amorphous In-Zn oxide (In:Zn = 5:1), In atom (bonded to 6 O; 3.29 Å from the defect) at interstitial H (charge -1; as H on metal; nearest metals In at 1.9 Å, In at 2.0 Å, In at 2.8 Å, Zn at 3.0 Å and In at 3.2 Å); r2SCAN (remark: not checked against measurements; a learned potential made the glass; usually not the lowest form at this charge; includes a lasting rearrangement of the glass; without the cell's charged background, about 0.2 eV higher per unit of positive charge; with the core hole its sign may differ); initial-state In 1s binding-energy shift (relative to its element's mean in the defect-free film) -0.50 eV; initial-state In 1s binding-energy shift (relative to the same atom without the defect) -0.13 eV
amorphous In2O3, In atom (bonded to 6 O; 3.48 Å from the defect) at an O vacancy holding two H (charge 0; as two H on metals; the missing O was bonded to 4 In; nearest metals In at 2.1 Å, In at 2.2 Å, In at 2.4 Å, In at 2.9 Å and In at 3.9 Å); r2SCAN (remark: not checked against measurements; a learned potential made the glass; with the core hole its sign may differ); initial-state In 1s binding-energy shift (relative to its element's mean in the defect-free film) -0.41 eV; initial-state In 1s binding-energy shift (relative to the same atom without the defect) 0.08 eV
In-Ga-Zn oxide (amorphous, 2:3:1 metal atomic ratio), In atom (bonded to 5 O; to 4 O without the defect; 2.74 Å from the defect) at an O vacancy (charge +2; the missing O was bonded to 3 In; nearest metals In at 2.2 Å, In at 2.4 Å, In at 2.7 Å, Ga at 2.8 Å and Zn at 3.3 Å); r2SCAN (remark: not checked against measurements; a learned potential made the glass; without the cell's charged background, about 0.2 eV higher per unit of positive charge; with the core hole its sign may differ); initial-state In 1s binding-energy shift (relative to its element's mean in the defect-free film) 0.04 eV; initial-state In 1s binding-energy shift (relative to the same atom without the defect) 0.31 eV
amorphous In-Ga-Zn oxide (In:Ga:Zn = 1:2:1), In atom (bonded to 6 O; to 5 O without the defect; 3.86 Å from the defect) at interstitial H (charge -1; as a hydroxyl; nearest metals Ga at 2.4 Å, Ga at 2.5 Å, In at 3.1 Å, Ga at 3.3 Å and Ga at 3.3 Å); r2SCAN (remark: not checked against measurements; a learned potential made the glass; metals trap two of the electrons, and in HSE06 such forms are almost never as stable as charge +1; includes a lasting rearrangement of the glass; without the cell's charged background, about 0.2 eV higher per unit of positive charge; with the core hole its sign may differ); initial-state In 1s binding-energy shift (relative to its element's mean in the defect-free film) -0.25 eV; initial-state In 1s binding-energy shift (relative to the same atom without the defect) -0.39 eV
amorphous In-Ga-O with In:Ga = 1:5, In atom (bonded to 6 O; 3.68 Å from the defect) at an O vacancy holding one H (charge +1; as H on metal; the missing O was bonded to 3 Ga; nearest metals Ga at 1.7 Å, Ga at 2.1 Å, Ga at 2.2 Å, Ga at 3.4 Å and Ga at 3.6 Å); r2SCAN (remark: not checked against measurements; a learned potential made the glass; the structure isn't a minimum in HSE06; without the cell's charged background, about 0.2 eV higher per unit of positive charge; with the core hole its sign may differ); initial-state In 1s binding-energy shift (relative to its element's mean in the defect-free film) -0.05 eV; initial-state In 1s binding-energy shift (relative to the same atom without the defect) 0.32 eV
In-Ga-Zn oxide (amorphous, 3:1:1 metal atomic ratio), In atom (bonded to 6 O; 3.62 Å from the defect) at an O vacancy with one H 2.8 Å away (charge -1; as H on metal; the missing O was bonded to 3 In and 1 Ga; the metals nearest to the vacant site are Ga at 1.4 Å, In at 2.0 Å, In at 2.5 Å, In at 3.6 Å and Ga at 3.9 Å); r2SCAN (remark: not checked against measurements; a learned potential made the glass; metals trap two of the electrons, and in HSE06 such forms are almost never as stable as charge +1; without the cell's charged background, about 0.2 eV higher per unit of positive charge; with the core hole its sign may differ); initial-state In 1s binding-energy shift (relative to its element's mean in the defect-free film) -0.02 eV; initial-state In 1s binding-energy shift (relative to the same atom without the defect) 0.24 eV
In-Ga-Zn oxide (amorphous, 5:1:3 metal atomic ratio), In atom (bonded to 6 O; 3.69 Å from the defect) at an O vacancy (charge +2; the missing O was bonded to 3 In and 1 Zn; nearest metals Zn at 2.2 Å, In at 2.4 Å, In at 2.5 Å, In at 2.6 Å and In at 3.0 Å); r2SCAN (remark: not checked against measurements; a learned potential made the glass; without the cell's charged background, about 0.2 eV higher per unit of positive charge; with the core hole its sign may differ); initial-state In 1s binding-energy shift (relative to its element's mean in the defect-free film) -0.31 eV; initial-state In 1s binding-energy shift (relative to the same atom without the defect) 0.16 eV
In-Ga-Zn oxide (amorphous, 4:2:3 metal atomic ratio), In atom (bonded to 4 O and 1 H; to 4 O without the defect; 2.03 Å from the defect) at an O vacancy holding one H (charge -1; as H on metal; the missing O was bonded to 2 In and 2 Zn; nearest metals In at 1.7 Å, In at 2.1 Å, Zn at 2.3 Å, Zn at 2.3 Å and In at 3.2 Å); r2SCAN (remark: not checked against measurements; a learned potential made the glass; metals trap two of the electrons, and in HSE06 such forms are almost never as stable as charge +1; without the cell's charged background, about 0.2 eV higher per unit of positive charge; with the core hole its sign may differ); initial-state In 1s binding-energy shift (relative to its element's mean in the defect-free film) -0.42 eV; initial-state In 1s binding-energy shift (relative to the same atom without the defect) -0.14 eV
amorphous In-Ga-Zn oxide (In:Ga:Zn = 5:1:6), In atom (bonded to 5 O; to 4 O without the defect; 2.59 Å from the defect) at interstitial H (charge +1; as a hydroxyl; nearest metals Zn at 2.4 Å, Zn at 2.4 Å, In at 2.6 Å, Ga at 2.7 Å and In at 2.9 Å); r2SCAN (remark: not checked against measurements; a learned potential made the glass; without the cell's charged background, about 0.2 eV higher per unit of positive charge; with the core hole its sign may differ); initial-state In 1s binding-energy shift (relative to its element's mean in the defect-free film) 0.20 eV; initial-state In 1s binding-energy shift (relative to the same atom without the defect) 0.28 eV
amorphous In-Zn-O with In:Zn = 2:1, In atom (bonded to 4 O; 3.56 Å from the defect) at an O vacancy holding one H (charge +1; as H on metal; the missing O was bonded to 4 In; nearest metals In at 1.9 Å, In at 2.4 Å, In at 2.4 Å, In at 2.8 Å and Zn at 3.5 Å); r2SCAN (remark: not checked against measurements; a learned potential made the glass; without the cell's charged background, about 0.2 eV higher per unit of positive charge; with the core hole its sign may differ); initial-state In 1s binding-energy shift (relative to its element's mean in the defect-free film) 0.56 eV; initial-state In 1s binding-energy shift (relative to the same atom without the defect) 0.18 eV
amorphous In-Zn-O with In:Zn = 1:2, In atom (bonded to 7 O; to 6 O without the defect; 2.68 Å from the defect) at interstitial H (charge -1; as a hydroxyl; nearest metals Zn at 2.2 Å, Zn at 2.4 Å, Zn at 2.5 Å, In at 2.7 Å and In at 2.7 Å); r2SCAN (remark: not checked against measurements; a learned potential made the glass; metals trap two of the electrons, and in HSE06 such forms are almost never as stable as charge +1; includes a lasting rearrangement of the glass; without the cell's charged background, about 0.2 eV higher per unit of positive charge; with the core hole its sign may differ); initial-state In 1s binding-energy shift (relative to its element's mean in the defect-free film) 0.06 eV; initial-state In 1s binding-energy shift (relative to the same atom without the defect) 0.31 eV
In-Ga-Zn oxide (amorphous, 3:2:1 metal atomic ratio), In atom (bonded to 6 O; 2.58 Å from the defect) at interstitial H (charge +1; as a hydroxyl; nearest metals In at 2.6 Å, In at 2.6 Å, Ga at 2.6 Å, Ga at 2.7 Å and In at 3.0 Å); r2SCAN (remark: not checked against measurements; a learned potential made the glass; without the cell's charged background, about 0.2 eV higher per unit of positive charge; with the core hole its sign may differ); initial-state In 1s binding-energy shift (relative to its element's mean in the defect-free film) 0.52 eV; initial-state In 1s binding-energy shift (relative to the same atom without the defect) 0.42 eV
amorphous In-Ga-O with In:Ga = 1:1, In atom (bonded to 5 O; 3.43 Å from the defect) at an O vacancy (charge 0; the missing O was bonded to 1 In and 2 Ga; nearest metals Ga at 1.5 Å, In at 1.6 Å, Ga at 2.6 Å, Ga at 3.3 Å and In at 3.4 Å); r2SCAN (remark: not checked against measurements; a learned potential made the glass; with the core hole its sign may differ); initial-state In 1s binding-energy shift (relative to its element's mean in the defect-free film) -0.08 eV; initial-state In 1s binding-energy shift (relative to the same atom without the defect) -0.01 eV
melt-quenched amorphous InGaZnO$_4$ (quench rate 3 K/ps), In atom (bonded to 6 O; 3.77 Å from the defect) at an O vacancy with one H 4.4 Å away (charge +1; as H on metal; the missing O was bonded to 2 Ga and 1 Zn; the metals nearest to the vacant site are Ga at 1.8 Å, Ga at 2.0 Å, Zn at 2.7 Å, Zn at 2.9 Å and Zn at 3.2 Å); r2SCAN (remark: not checked against measurements; a learned potential made the glass; without the cell's charged background, about 0.2 eV higher per unit of positive charge; with the core hole its sign may differ); initial-state In 1s binding-energy shift (relative to its element's mean in the defect-free film) -0.27 eV; initial-state In 1s binding-energy shift (relative to the same atom without the defect) -0.41 eV
In-Ga-Zn oxide (amorphous, 4:1:1 metal atomic ratio), In atom (bonded to 4 O; to 5 O without the defect; 2.69 Å from the defect) at an O vacancy holding one H (charge +1; as H on metal; the missing O was bonded to 2 In, 1 Ga and 1 Zn; nearest metals Ga at 1.9 Å, In at 2.3 Å, Zn at 2.5 Å, In at 2.7 Å and In at 3.9 Å); r2SCAN (remark: not checked against measurements; a learned potential made the glass; without the cell's charged background, about 0.2 eV higher per unit of positive charge; with the core hole its sign may differ); initial-state In 1s binding-energy shift (relative to its element's mean in the defect-free film) 0.62 eV; initial-state In 1s binding-energy shift (relative to the same atom without the defect) 0.26 eV
amorphous In-Ga oxide (In:Ga = 2:1), In atom (neighbours O at 2.06, 2.08, 2.08, 2.13 and 2.26 Å; nearest metal In at 3.10 Å; 2.07 Å from the defect) at an O vacancy (charge +2; the missing O was bonded to 2 In and 2 Ga; nearest metals In at 2.1 Å, Ga at 2.2 Å, In at 2.2 Å, Ga at 2.5 Å and Ga at 3.7 Å); r2SCAN (remark: not checked against measurements; a learned potential made the glass; without the cell's charged background, about 0.2 eV higher per unit of positive charge; with the core hole its sign may differ); initial-state In 1s binding-energy shift (relative to its element's mean in the defect-free film) 0.24 eV; initial-state In 1s binding-energy shift (relative to the same atom without the defect) 0.68 eV
In-Ga-Zn oxide (amorphous, 1:4:1 metal atomic ratio), In atom (bonded to 5 O and 1 H; to 6 O without the defect; 2.21 Å from the defect) at an O vacancy holding one H (charge +1; as H on metal; the missing O was bonded to 1 In, 1 Ga and 2 Zn; nearest metals Zn at 1.9 Å, Zn at 1.9 Å, In at 2.2 Å, Ga at 2.5 Å and Ga at 3.6 Å); r2SCAN (remark: not checked against measurements; a learned potential made the glass; without the cell's charged background, about 0.2 eV higher per unit of positive charge; with the core hole its sign may differ); initial-state In 1s binding-energy shift (relative to its element's mean in the defect-free film) 0.28 eV; initial-state In 1s binding-energy shift (relative to the same atom without the defect) 0.14 eV
In-Ga-Zn oxide (amorphous, 10:1:1 metal atomic ratio), In atom (bonded to 6 O; 2.53 Å from the defect) at an O vacancy (charge +2; the missing O was bonded to 2 In and 1 Ga; nearest metals Ga at 1.3 Å, In at 2.4 Å, In at 2.5 Å, Zn at 2.9 Å and In at 3.3 Å); r2SCAN (remark: not checked against measurements; a learned potential made the glass; includes a lasting rearrangement of the glass; without the cell's charged background, about 0.2 eV higher per unit of positive charge; with the core hole its sign may differ); initial-state In 1s binding-energy shift (relative to its element's mean in the defect-free film) -0.41 eV; initial-state In 1s binding-energy shift (relative to the same atom without the defect) -0.13 eV
In-Ga-Zn oxide (amorphous, 1:3:2 metal atomic ratio), In atom (with a share of the trapped electrons; neighbours O at 2.11, 2.22, 2.35, 2.45 and 2.49 Å; nearest metal In at 2.74 Å; 5.95 Å from the defect) at interstitial H (charge -1; as a hydroxyl; nearest metals Ga at 2.3 Å, Zn at 2.5 Å, Zn at 3.0 Å, In at 3.2 Å and Zn at 3.4 Å); r2SCAN (remark: not checked against measurements; a learned potential made the glass; metals trap two of the electrons, and in HSE06 such forms are almost never as stable as charge +1; without the cell's charged background, about 0.2 eV higher per unit of positive charge; with the core hole its sign may differ); initial-state In 1s binding-energy shift (relative to its element's mean in the defect-free film) -0.15 eV; initial-state In 1s binding-energy shift (relative to the same atom without the defect) -0.37 eV
In-Ga-Zn oxide (amorphous, 2:1:3 metal atomic ratio), In atom (bonded to 6 O; 2.80 Å from the defect) at an O vacancy holding two H (charge 0; as two H on metals; the missing O was bonded to 3 In and 1 Zn; nearest metals In at 2.0 Å, Zn at 2.3 Å, In at 2.5 Å, In at 2.5 Å and Zn at 2.6 Å); r2SCAN (remark: not checked against measurements; a learned potential made the glass; with the core hole its sign may differ); initial-state In 1s binding-energy shift (relative to its element's mean in the defect-free film) 0.13 eV; initial-state In 1s binding-energy shift (relative to the same atom without the defect) 0.01 eV
amorphous In-Ga-Zn oxide (In:Ga:Zn = 2:1:2), In atom (bonded to 5 O; 3.17 Å from the defect) at interstitial H (charge -1; as H on metal; nearest metals Zn at 1.7 Å, Zn at 1.7 Å, In at 3.2 Å, In at 3.2 Å and Zn at 3.5 Å); r2SCAN (remark: not checked against measurements; a learned potential made the glass; usually not the lowest form at this charge; without the cell's charged background, about 0.2 eV higher per unit of positive charge; with the core hole its sign may differ); initial-state In 1s binding-energy shift (relative to its element's mean in the defect-free film) -0.17 eV; initial-state In 1s binding-energy shift (relative to the same atom without the defect) 0.17 eV
In-Ga-Zn oxide (amorphous, 1:3:6 metal atomic ratio), In atom (bonded to 4 O; 3.06 Å from the defect) at an O vacancy holding one H (charge -1; as H on metal; the missing O was bonded to 4 Zn; nearest metals Zn at 1.6 Å, Zn at 1.8 Å, Zn at 1.8 Å, Zn at 2.3 Å and Zn at 3.1 Å); r2SCAN (remark: not checked against measurements; a learned potential made the glass; metals trap two of the electrons, and in HSE06 such forms are almost never as stable as charge +1; without the cell's charged background, about 0.2 eV higher per unit of positive charge; with the core hole its sign may differ); initial-state In 1s binding-energy shift (relative to its element's mean in the defect-free film) 0.21 eV; initial-state In 1s binding-energy shift (relative to the same atom without the defect) -0.07 eV
amorphous In-Zn-O with In:Zn = 1:5, In atom (bonded to 4 O and 1 H; to 5 O without the defect; 1.82 Å from the defect) at an O vacancy holding one H (charge -1; as H on metal; the missing O was bonded to 1 In and 3 Zn; nearest metals Zn at 1.7 Å, Zn at 1.9 Å, In at 2.1 Å, Zn at 2.6 Å and Zn at 2.9 Å); r2SCAN (remark: not checked against measurements; a learned potential made the glass; it may ionize in a larger cell; metals trap two of the electrons, and in HSE06 such forms are almost never as stable as charge +1; without the cell's charged background, about 0.2 eV higher per unit of positive charge; with the core hole its sign may differ); initial-state In 1s binding-energy shift (relative to its element's mean in the defect-free film) 0.15 eV; initial-state In 1s binding-energy shift (relative to the same atom without the defect) 0.10 eV
amorphous In-Zn oxide (In:Zn = 1:1), In atom (with a share of the trapped electrons; neighbours O at 2.07, 2.10 and 2.19 Å; nearest metal In at 2.92 Å; 1.41 Å from the defect) at an O vacancy (charge 0; the missing O was bonded to 4 In; nearest metals In at 1.4 Å, In at 2.0 Å, In at 2.4 Å, In at 2.5 Å and Zn at 3.3 Å); r2SCAN (remark: not checked against measurements; a learned potential made the glass; with the core hole its sign may differ); initial-state In 1s binding-energy shift (relative to its element's mean in the defect-free film) 0.52 eV; initial-state In 1s binding-energy shift (relative to the same atom without the defect) 0.58 eV
amorphous In-Zn-O with In:Zn = 1:3, In atom (bonded to 6 O; 2.76 Å from the defect) at interstitial H (charge +1; as a hydroxyl; nearest metals Zn at 2.3 Å, Zn at 2.5 Å, In at 2.8 Å, In at 2.8 Å and In at 3.0 Å); r2SCAN (remark: not checked against measurements; a learned potential made the glass; includes a lasting rearrangement of the glass; without the cell's charged background, about 0.2 eV higher per unit of positive charge; with the core hole its sign may differ); initial-state In 1s binding-energy shift (relative to its element's mean in the defect-free film) -0.53 eV; initial-state In 1s binding-energy shift (relative to the same atom without the defect) 0.06 eV
In-Ga-Zn oxide (amorphous, 1:1:2 metal atomic ratio), In atom (bonded to 6 O; 2.84 Å from the defect) at interstitial H (charge -1; as a hydroxyl; nearest metals Ga at 2.3 Å, Ga at 2.4 Å, In at 2.8 Å, In at 2.8 Å and Zn at 2.9 Å); r2SCAN (remark: not checked against measurements; a learned potential made the glass; it may ionize in a larger cell; metals trap two of the electrons, and in HSE06 such forms are almost never as stable as charge +1; includes a lasting rearrangement of the glass; without the cell's charged background, about 0.2 eV higher per unit of positive charge; with the core hole its sign may differ); initial-state In 1s binding-energy shift (relative to its element's mean in the defect-free film) -0.06 eV; initial-state In 1s binding-energy shift (relative to the same atom without the defect) 0.02 eV
amorphous In-Ga-O with In:Ga = 3:1, In atom (bonded to 5 O and 1 H; to 5 O without the defect; 2.07 Å from the defect) at interstitial H (charge -1; as H on metal; nearest metals In at 2.0 Å, In at 2.1 Å, In at 2.1 Å, In at 2.4 Å and In at 4.0 Å); r2SCAN (remark: not checked against measurements; a learned potential made the glass; usually not the lowest form at this charge; without the cell's charged background, about 0.2 eV higher per unit of positive charge; with the core hole its sign may differ); initial-state In 1s binding-energy shift (relative to its element's mean in the defect-free film) -0.23 eV; initial-state In 1s binding-energy shift (relative to the same atom without the defect) -0.03 eV